Calculated properties

With PET-OMAD-S+D3(BJ) (machine-learned potential), we obtain for Sn<sub>2</sub>Au<sub>3</sub>AgS<sub>4</sub>Te<sub>2</sub> (space group P1) a mean atomic volume of 24 Å^3/atom. With HISS, we obtain for the (110) surface plane of TaMn<sub>2</sub>Si (tantalum manganese silicide) (space group Fm-3m) (t<sub>film</sub> = 8.2 Å) (remark: doubtful: it includes the strain energy of another functional's geometry) a surface energy γ of 0.9 J m-2. With OFR2, we obtain for ZrMoWO8 (space group Cm) (remark: doubtful: it relaxed to a cell whose proportions differ from the given one's by over 8%) a mean atomic volume of 15 Å^3/atom. Calculations on Pb substituting for Ga in SrIrGaO6 (space group P312) (1 in 6) with PBEsol yield a substitution energy E<sub>sub</sub> of 2.2 eV. With LDA, we obtain for the (100) surface of Ni2AuCu (space group I-4m2) (3.7 Å film) (remark: doubtful) a net magnetic moment μ of 0.2 μB per atom. Calculations on the (001) surface plane of Hf<sub>2</sub>CrN<sub>3</sub> (hafnium chromium nitride) (space group I4/mmm) (t<sub>film</sub> = 6.6 Å) with HSE06 yield a calculated E<sub>gap</sub> of 0.0 eV. Calculations on a neutral aluminum-on-indium antisite defect (AlIn) (site 4 of 4) in AlIn<sub>4</sub>PSb<sub>4</sub> (space group Cm) (supercell of 30 atoms) with HSE06 yield a calculated largest energy gap near the Fermi level of 0.680 eV and a calculated electronic gap between occupied and empty levels of 0.680 eV. With PET-OMAD-S (machine-learned potential), we obtain for intermetallic Sc<sub>2</sub>Ru<sub>3</sub>In (space group Cmmm) a formation energy from the elements of -0.3 eV/atom. Calculations on an intermetallic Y<sub>3</sub>Sc<sub>2</sub>(001) slab (space group C2/c) (t<sub>film</sub> = 4.1 Å) with PBEsol yield a WF of 3.2 eV. With r2SCAN, we obtain for Cu<sub>2</sub>ScYO<sub>2</sub>TeSe (space group Imm2) a formation energy from the elements of -2.0 eV/atom. Calculations on AgAu<sub>3</sub>In<sub>4</sub>O<sub>8</sub> (silver gold indium oxide) (space group R-3m) with PBEsol yield a formation energy from the elements of -1.0 eV/atom. Calculations on substitutional germanium on the phosphorus site (GeP) (site 2 of 2) in La<sub>4</sub>P<sub>3</sub>Sb (space group Pmmm) (1 in every 12 substituted) with PBEsol yield a density of states within about 0.4 eV of the Fermi energy of 0.353 states/eV per atom. Calculations on a freestanding sheet of Mo<sub>2</sub>SSe<sub>2</sub>Te (space group Cm) (3 layers thick) with LDA (remark: doubtful) yield an ionization potential (IP) of 4.7 eV. With r2SCAN, we obtain for K<sub>2</sub>AcBiTe<sub>4</sub> (potassium actinium bismuth telluride) (space group P2/m) a mean bond length at the K site for 6-fold coordination of 3.573 Å. With MACE-MPA-0 (machine-learned potential), we obtain for the neutral ytterbium vacancy (VYb) in Bi<sub>2</sub>YbO<sub>4</sub>I (space group P4/mmm) (32-site supercell, all Δμ = 0 relative to the elemental phases) a formation enthalpy of 11.0 eV. With PBEsol, we obtain for Ba<sub>3</sub>In<sub>2</sub>Bi<sub>2</sub>Sb<sub>2</sub> (barium indium bismuth antimonide) (space group Cm) a formation energy from the elements of -0.7 eV/atom. With r2SCAN, we obtain for substitutional arsenic on the tellurium site (AsTe) in B8 MgTe (1 in every 24 substituted) a lattice constant a of 4.193 Å, a lattice parameter c of 6.854 Å, a mean dopant-site bond length (CN = 6) of 2.738 Å and a relative change in volume per atom of -0.859 %. Calculations on YAlSi (space group P31m) with WC yield a density of states within about 0.4 eV of the Fermi energy of 0.417 states/eV per atom. Calculations on substitutional iron on the nickel site (FeNi) in wolframite WNiO<sub>4</sub> (1 in every 4 substituted) with HSE06 (remark: doubtful: it includes the strain energy of another functional's geometry) yield a substitution energy E<sub>sub</sub> of -0.1 eV. Calculations on intermetallic AgCu (space group P4/nmm) with HSE06 yield a calculated E<sub>gap</sub> of 0.0 eV. With PBEsol+DMFT, we obtain for the (100) surface of B19 TiAu (space group Pmma) (13.8 Å film) a largest paramagnetic-state d-shell local moment at long times of 0.757 μ_B, a largest instantaneous d-shell moment m<sub>inst</sub> of 1.804 μ_B and a quasiparticle mass enhancement of 1.605. With HSE06, we obtain for a neutral O vacancy (next to 2 V and 1 W) in W2TiVO8 (space group P2/m) (24-atom cell) (remark: not the ground state) a density of states within about 0.4 eV of the Fermi energy of 0.067 states/eV per atom, a near-E<sub>F</sub> spin polarization of 53.52 %, a total spin moment per cell of 6 μ_B and a maximum local spin moment of 1.943 μ_B. Calculations on an intermetallic La<sub>2</sub>PdAl<sub>6</sub>(10-10) slab (space group P-3m1) (t<sub>film</sub> = 5.2 Å) with r2SCAN yield an average nearest-neighbor distance ⟨d<sub>NN</sub>⟩ of 2.696 Å, a height difference between the highest and lowest nuclei in the film of 3.666 Å and a shortest interatomic distance of 2.461 Å. Calculations on Pt<sub>2</sub>Ta<sub>2</sub>SiGe (space group Pm) with MACE-MPA-0 (machine-learned potential) yield a mean atomic volume of 16 Å^3/atom.